r²SCAN run on amorphous Ga-Zn oxide (Ga:Zn = 2:1), O atom (bonded to 3 Ga and 1 Zn; to 2 Ga and 1 Zn without the defect; 2.65 Å from the defect) at an O vacancy holding one H (charge +1; as H on metal; the missing O was bonded to 2 Ga and 1 Zn; nearest metals Ga at 1.8 Å, Zn at 2.0 Å, Ga at 2.5 Å, Zn at 3.1 Å and Ga at 3.3 Å) (remark: such values missed their lab check; a learned potential made the glass) finished: ¹⁷O quadrupole coupling C_Q (eQV_zz/h) = 3.04 MHz, quadrupole asymmetry parameter η = 0.66
r2SCAN-D4/SMD//B3LYP-D4 run on aqueous cleavage of the P-O bond of PO(OH)2-OPO(OH)2 (a cluster model of phosphosilicate glass) by F⁻, 3 further explicit waters, etchant at 1 mol/L, an alternative to the lowest path found, dissociative path (remark: this method missed its lab check; rough, as a constrained structure stands in for a saddle) finished: Gibbs free energy barrier at 25 °C (largest rise from the reactants or any preceding minimum) = 108.7 kJ/mol
LC-ωPBE-D3(BJ)/SMD//B3LYP-D4 run on Si–O scission (cluster: Si(CH₃)(OH)₂-OSiH₃, model for: low-k OSG, etchant: H₃PO₄, solvent: water), 3 further explicit waters, etchant at 1 mol/L, an alternative to the lowest path found, associative path (remark: this method missed its lab check; a structure keeps a stray imaginary mode) finished: Gibbs free energy barrier at 25 °C (largest rise from the reactants or any preceding minimum) = 88.8 kJ/mol
r²SCAN run on non-crystalline InGaZnO₄, Zn atom (bonded to 5 O; 2.88 Å from the defect) at interstitial H (charge -1; as a hydroxyl; nearest metals Zn at 2.4 Å, Zn at 2.4 Å, Zn at 2.4 Å, Zn at 2.9 Å and Zn at 3.0 Å) (remark: such values missed their lab check; a learned potential made the glass; metals trap two of the electrons, and in HSE06 such forms are almost never as stable as charge +1; includes a lasting rearrangement of the glass) finished: C_Q(⁶⁷Zn) = -16.5 MHz, quadrupole asymmetry parameter η = 0.15
RPBE run on non-defect Zr-O bond near the interface of a-SiO₂ covered by a-ZrO₂, 2.1 Å into the amorphous ZrO2 from interface 1, total charge 0, reaction: Zr-O + H2O → Zr-OH + H-O (remark: one path at one site in one model; the bonds that change differ from those named; an end point may not be fully relaxed; may include a change elsewhere in the stack; the path dips below its end; not checked against measurements) finished: energy of the final state with respect to the neutral site plus free H₂O = 1.28 eV
RPBE//rev-vdW-DF2 run on Me-amd* + SiH₂* formation from SiH₂N(C(CH₃)(NCH₃))(CH₃)* on (111)-oriented, Ni/Si-terminated NiSi, Me-amd: N,N'-dimethylacetamidinate (remark: not checked against measurements) finished: ΔEr (each adsorbed species calculated separately) = -0.54 eV
binary-encounter-Bethe (BEB) theory on Hartree-Fock orbitals with an ωB97M-V threshold run on gaseous CoH(CO)2, name: dicarbonylhydridocobalt (remark: not checked against measurements; its ionization threshold is unsure; Hartree-Fock's electronic state may differ from DFT's) finished: total cross section for ionization by electron impact at 70 eV = 7.90 Å², total cross section for ionization by electron impact at 100 eV = 8.18 Å², total cross section for ionization by electron impact at 200 eV = 7.26 Å², total cross section for ionization by electron impact at 500 eV = 4.76 Å², total cross section for ionization by electron impact at 1000 eV = 3.04 Å²
HSE06 on r2SCAN geometries run on amorphous InGaZnO_x (In/Ga/Zn molar ratio 2/1/2), O atom (bonded to 3 In at 2.07 to 2.20 Å), defect-free, quenched sample 1 (remark: such values missed their lab check; a learned potential made the glass) finished: ¹⁷O quadrupole coupling C_Q (eQV_zz/h) = 4.56 MHz
ωB97M-V//ωB97X-D3(BJ) run on the gas-phase dissociative ionization e⁻ + Au(C2H4) → Au⁺ + C2H4 + 2 e⁻ (remark: not checked against measurements) finished: thermochemical threshold Eth(0 K) = 9.36 eV
transition-state theory on rev-vdW-DF2//r2SCAN+rVV10 run on non-crystalline Si₃N₄ with 4.3 surface NH₂ and 4.3 surface NH per square nanometer, reaction [C2H3O2]* + RuCp2 → C5H5* + [C2H3O2]Ru(C5H5) (RuCp2 = bis(cyclopentadienyl)ruthenium) at a full inhibitor layer of acetic acid (bound by AcOH + NH2* → C2H3O2* + NH3; 4.3 per nm²), less one molecule per cell,, 1.16 nm² cell, gas at 10 Pa (remark: not checked against measurements; from a constrained structure, not a true saddle; its edge-sharing tetrahedra may be unusually reactive; one patch of a glass that a learned potential made; the slab has a lower form; with estimated vibrations) finished: log10[k(250 °C)/s⁻¹] for the adsorbed precursor state reacting = -33.0
CCSD(T)//ωB97X-D3(BJ) run on the gas-phase dissociative electron attachment e⁻ + pyrazine → C4H3N2⁻ (SMILES [c]1cnccn1) + H (remark: not checked against measurements) finished: thermochemical threshold Eth(0 K) = 3.32 eV
r2SCAN + T-matrix and Boltzmann transport run on B4 zinc(II) oxide, hydrogen incorporated on the oxygen sublattice (H_O), charge +1, no free-carrier scattering, 1e20 defects/cm³ (remark: this method missed its lab check on dopants that give free carriers; the defect's scattering is probably a little low; rough, as an atom is too loosely held to be harmonic) finished: phonon thermal conductivity normal to the c-axis at 300 K = 26.0 W/mK, lattice contribution to the thermal conductivity in the c direction at 300 K = 27.4 W/mK
PBEsol + a Boltzmann size-effect model run on Au2 Nb1 [P6/mmm, hexagonal], (10-11) top surface, current along [-12-10], single crystal with fully diffuse surfaces (remark: not checked against measurements; its bulk resistivity comes from a calculation that missed its lab check; the phonons aren't converged; the lattice has imaginary phonons at 295 K in one or more functionals) finished: resistivity at 295 K for a film thickness of 5 nm = 50.3 micro-ohm cm, resistivity at 295 K for a film thickness of 10 nm = 37.8 micro-ohm cm, resistivity at 295 K for a film thickness of 20 nm = 30.9 micro-ohm cm
transition-state theory on r2SCAN+rVV10 run on Mo(110) (clean surface), reaction Ru(EtCp)2 → Ru(EtCp)* + EtCp* (Ru(EtCp)2 = bis(ethylcyclopentadienyl)ruthenium) at a full inhibitor layer of aniline (bound by aniline → C6H6N* + ½ H2; 2.6 per nm²), 1.54 nm² cell, gas at 10 Pa (remark: not checked against measurements; from a constrained structure, not a true saddle; with estimated vibrations) finished: log10 of the forward prefactor in s⁻¹ at 250 °C, with the adsorbed state as the initial state = 12.9, log10[k(250 °C)/s⁻¹] for the adsorbed precursor state reacting = -51.7
r2SCAN ΔSCF on r2SCAN+rVV10 geometries run on bare Cu(111) slab, F atom (in F3S, which has no bond to the surface; bonded to S; one of 3 alike) of reacted SF6 (split into F3S (with no bond to the surface) and 3 × F (on Cu)), coverage 1.14 per nm² (remark: not checked against measurements; other products may be lower; a charge-transfer final state, so the main line may lie higher) finished: F 1s core-electron binding energy shift (ΔCEBE) relative to F bound to S in an isolated SF₆ molecule once the adsorbate-free substrate's work function is added = -2.50 eV, final-state contribution to the F 1s core-level shift relative to F bonded to S in gas-phase SF₆, with the work function of the adsorbate-free surface added = -3.13 eV
PBEsol + Boltzmann transport with a constant relaxation time run on Ni2 Si1 Zn3 [Fd3̄m, cubic], r2SCAN structure (remark: the same calculation in r2SCAN missed its lab check on Hall coefficients for a constant mean free path) finished: weak-field ordinary Hall coefficient at 295 K = 1.80 ×10⁻¹⁰ m³/C
harmonic transition-state theory on rev-vdW-DF2 run on Langmuir–Hinshelwood step TiF₃(ad) + Al(CH₃CH(CH₂)CH₃)3F(ad) → Ti(CH₃CH(CH₂)CH₃)F₃(ad) + Al(CH₃CH(CH₂)CH₃)2F(ad) on Al-terminated Al₃Ti(110) (remark: this method missed its lab check on barriers; the barrier may be too low, as DFT didn't follow the whole path) finished: log10 of the forward reaction rate per site in s⁻¹ at unit coverages and 200 °C = 7.8, log10 of the forward reaction rate per site in s⁻¹ at unit coverages and 300 °C = 8.6, log10 of the forward reaction rate per site in s⁻¹ at unit coverages and 400 °C = 9.2, log10 of the site-normalized backward rate constant in s⁻¹ at unit coverages, 300 °C = 2.3
rev-vdW-DF2 run on single Cu adatom on α-cristobalite SiO2(101) with 4.9 single silanols per nm², unreacted with the surface (remark: the same calculation in r2SCAN+rVV10 missed its lab check) finished: energy released on adsorbing a free atom from vacuum (positive if exothermic) = 0.46 eV
ωB97M-V//ωB97X-D3(BJ) run on gas-phase dissociation Co(CO)(NO)(CNMe)⁻ → Co(CO)(CNMe) + NO⁻, CNMe: methyl isocyanide (remark: not checked against measurements; the double hybrid and the other functionals disagree; spin-contaminated) finished: energy change on dissociation at 0 K = 2.40 eV
transition-state theory on r2SCAN+rVV10 run on Ru(0001) (clean surface), reaction Ru(tmm)(CO)3 → C7H5O3Ru* + H* (by C-H scission; Ru(tmm)(CO)3 = tricarbonyl(trimethylenemethane)ruthenium) at a full inhibitor layer of benzenethiol (bound by PhSH → C6H5* + S* + ½ H2; 1.9 per nm²), 1.57 nm² cell, gas at 10 Pa (remark: not checked against measurements; assumes that the H is carried off; the inhibitors move aside, over an unknown barrier; with estimated vibrations) finished: log10 of the site-normalized net reaction rate in s⁻¹ at 150 °C, with competing channels neglected = -12.9, log10 of the site-normalized net reaction rate in s⁻¹ at 250 °C, with competing channels neglected = -10.6, log10 of the site-normalized net reaction rate in s⁻¹ at 350 °C, with competing channels neglected = -9.1
r2SCAN ΔSCF on r2SCAN+rVV10 geometries run on hydroxylated m-HfO₂(1̄11) with terminal and bridging OH coverages of 2.3 and 2.3 nm⁻², C atom (in C6H15HfN2; bonded to 3 H and N; one of 2 alike) of the adsorbed product of the step O-Hf(NEtMe)3* → O-Hf(NEtMe)(NMeCHMe)* + HNEtMe (earlier: Hf(NEtMe)4 binds at O-H and loses NEtMe as HNEtMe), coverage 0.76 per nm² (remark: not checked against measurements; the product may have lower forms) finished: binding-energy offset of the C 1s photoemission line from that of C bonded to one N and 3 H in Hf(NMeEt)4 gas = -0.18 eV, initial-state component of the C 1s XPS chemical shift relative to carbon bonded to 3 H and N in gaseous tetrakis(ethylmethylamido)hafnium = 0.70 eV, screening contribution to the C 1s binding energy shift with respect to C bound to 3 H and N in gaseous TEMAH = -0.88 eV
harmonic transition-state theory on RPBE//rev-vdW-DF2 run on reaction Rh(cyclo[CH2CHCHCHCHCH])(MeCp)* → Rh(MeCp)* + cyclo[CH2CHCHCHCHCH]* on Rh(211) (remark: a bond is so stretched that an adsorbate may be little more than its pieces) finished: log₁₀ of the forward rate constant kf (s⁻¹) at 200 °C = 9.8, log₁₀ of the forward rate constant kf (s⁻¹) at 300 °C = 10.4, log₁₀ of the forward rate constant kf (s⁻¹) at 400 °C = 10.9
r2SCAN+rVV10 run on amorphous Al2O3 with 7.2 OH per nm², reaction [C2H5O]* + Mo(PhEt)2 → [C2H5O]Mo(PhEt)* + PhEt (Mo(PhEt)2 = bis(ethylbenzene)molybdenum) at a full inhibitor layer of ethanol (bound by EtOH + OH* → C2H5O* + H2O; 5.4 per nm²), 1.11 nm² cell (remark: an unconfirmed saddle; one patch of a glass that a learned potential made; the slab has a lower form) finished: transition-state Bader charge of the reacting O atom = -1.31 e, transition-state Bader charge of the reacting Mo atom = 1.27 e
r2SCAN on r2SCAN+rVV10 geometries run on GaAs(110) with one OH on each surface Ga atom and one H on each surface As atom, adsorbed product of the step O-H* + HfCl4 → O-HfCl3* + HCl, coverage 0.74 per nm² (remark: the surface is metastable, as it has a lower form; the product may have lower forms) finished: vacuum level (VL) shift due to the adsorbate, referenced to the adsorbate-free surface = 0.81 eV